titanium niobium gallium arsenide TiNbGa2As2 (P4mm, No. 99), in the unit cell of TiNbSi2As2 by r2SCAN → lowest optical phonon at the zone centre (negative if imaginary) 94.62 cm⁻¹
manganese indium gallium carbide Mn6InGaC2 (Fm-3m, No. 225), uniaxial [001] strain of +2% by PET-OMat-S (machine-learned potential) → lowest optical phonon at the zone centre (negative if imaginary) 113.6 cm⁻¹
TlLi2PO4 (I-42m, No. 121) by PET-MAD-S 1.6 (machine-learned potential) → lowest optical phonon at the zone centre (negative if imaginary) 48.39 cm⁻¹
α-TiNBr by rev-vdW-DF2 → lowest optical phonon at the zone centre (negative if imaginary) 68.19 cm⁻¹, mean lattice thermal conductivity at 300 K 10.04 W/(m K), mean lattice thermal conductivity at 300 K with a single isotope of each element 10.20 W/(m K)
In2Ga2AlAs5 (I-4m2), -0.8% biaxial strain in the (001) plane by r2SCAN → lowest optical phonon at the zone centre (negative if imaginary) 48.90 cm⁻¹
NiSiO3 (R3c) by PBEsol → lowest optical phonon at the zone centre (negative if imaginary) 226.3 cm⁻¹
intermetallic CsMg4Bi3 (P4/mmm, No. 123) by AM05 → lowest optical phonon at the zone centre (negative if imaginary) 39.68 cm⁻¹
Cd6SeS3Te2 (C2, No. 5), +2.4% [100]/[010] shear strain by r2SCAN → lowest optical phonon at the zone centre (negative if imaginary) 36.77 cm⁻¹
Ni2CuSn (I4/mmm), +2% biaxial strain in the (001) plane, other dimensions held by PBEsol → lowest optical phonon at the zone centre (negative if imaginary) 137.5 cm⁻¹
3R-MoS2, +3.6% [1-100]/[0001] shear strain by HSE06+D3 → lowest optical phonon at the zone centre (negative if imaginary) 300.3 cm⁻¹
IrCu8 (I4/mmm) by r2SCAN → lowest optical phonon at the zone centre (negative if imaginary) 124.0 cm⁻¹
tetragonal ZrO2, uniaxial [001] strain of +2% by PBEsol → lowest optical phonon at the zone centre (negative if imaginary) 96.95 cm⁻¹, mean lattice thermal conductivity at 300 K 4.584 W/(m K), lattice thermal conductivity across the c axis at 300 K 5.127 W/(m K), lattice thermal conductivity along the c axis at 300 K 3.498 W/(m K), mean lattice thermal conductivity at 300 K with a single isotope of each element 4.598 W/(m K); vs experimental value: unstrained ZrO2 (tetragonal, P42/nmc): thermal conductivity = 2.5 W/(m K) (ceramic, 293 K, Y2O3-stabilised (Y-TZP))
cubic ZrC, under biaxial strain of +1.5% in the (110) plane by r2SCAN → lowest optical phonon at the zone centre (negative if imaginary) 363.5 cm⁻¹
intermetallic TiTaNb (P3m1, No. 156) by PET-OMat-S (machine-learned potential) → lowest optical phonon at the zone centre (negative if imaginary) 104.7 cm⁻¹
titanium selenide TiSe2 (Pbcn, No. 60), under biaxial strain of -2.4% in the (001) plane by r2SCAN → lowest optical phonon at the zone centre (negative if imaginary) 73.68 cm⁻¹
WMoSe4 (Cm), at 2 GPa by rVV10 → lowest optical phonon at the zone centre (negative if imaginary) 97.18 cm⁻¹
sodium chromium titanium sulfide NaCrTiS4 (Cm, No. 8), pressurized to 2.5 GPa by MACE-MPA-0 (machine-learned potential) → lowest optical phonon at the zone centre (negative if imaginary) 82.94 cm⁻¹
Sc2RhZn (P4/mmm) by PBEsol → lowest optical phonon at the zone centre (negative if imaginary) 120.8 cm⁻¹
lanthanum indium oxide LaInO3 (P6_3/mmc, No. 194) by PBEsol → lowest optical phonon at the zone centre (negative if imaginary) 68.63 cm⁻¹
Sr2InBiO6 (C2/m) by PBEsol → lowest optical phonon at the zone centre (negative if imaginary) 23.75 cm⁻¹
lithium aluminum sulfide LiAlS2 (I-42d, No. 122) by r2SCAN → lowest optical phonon at the zone centre (negative if imaginary) 139.3 cm⁻¹, mean electronic relative permittivity 3.997, long-wavelength refractive index (mean over directions) 1.999, birefringence (extraordinary less ordinary index) 0.032
Li4Rb2KCsTe4 (I4mm, No. 107), under biaxial strain of +1.5% in the (001) plane by PBEsol → lowest optical phonon at the zone centre (negative if imaginary) 52.84 cm⁻¹, mean electronic relative permittivity 4.646, long-wavelength refractive index (mean over directions) 2.155, birefringence (extraordinary less ordinary index) -0.093
Sr2NaNSe (P4/mmm, No. 123) by PBEsol → lowest optical phonon at the zone centre (negative if imaginary) 30.79 cm⁻¹, reflectance at 589 nm 21.58 %, refractive index at 589 nm 2.635, extinction coefficient at 589 nm 0.478, refractive index at 193 nm 1.462, extinction coefficient at 193 nm 1.704
intermetallic TiCu3Al4 (P4/mmm, No. 123) by PBEsol → lowest optical phonon at the zone centre (negative if imaginary) 85.92 cm⁻¹